First-principles data

At the r2SCAN level, the (0 1 0) surface of wurtzite-derived CdGeN2 shows an E_surf of 1.62 J/m^2.

According to HSE06, O7Sr2Ta2 in Cmcm has a theoretical minimum vertical gap between the valence and conduction bands of 4.46 eV. In experiments on it, the band gap is 4.6 eV (powder).

According to r2SCAN, Ca4Bi6O13 in Amm2 has a mass per unit volume of 7.19 g/cm³, a decomposition energy ΔE_d (compound minus competing phases) of 4 meV per atom and an energy of cohesion of 4.55 eV/atom.

According to r2SCAN+rVV10, CaHgPb in P63/mmc has a mass per unit volume of 9.01 g/cm³, a decomposition energy ΔE_d (compound minus competing phases) of 98 meV per atom, an energy of cohesion of 2.45 eV/atom and an electronic density of states at the Fermi level N(E_F) of 0.37 per eV per atom.

According to RPBE, the (0 1 0) surface of C3Nb2Zr in Immm has a CO adsorption energy using the revised PBE functional of Hammer, Hansen and Nørskov of -0.49 eV.

According to r2SCAN, Ti2PdN in P63/mmc has a volume per atom of 12.7 Å^3/atom.

At the r2SCAN+rVV10 level, monoclinic RbTaO3 in C2/m shows a bulk modulus B of 81 GPa.

According to the study of a defect (r2SCAN, against HSE06's band edges, with one trapped carrier's self-interaction removed), Sr replacing La (Sr_La) in AgCa2F8La in I4/mmm has an energy of formation of the defect with the Fermi energy at the gap centre, in the growth limit that favours it of -1.49 eV.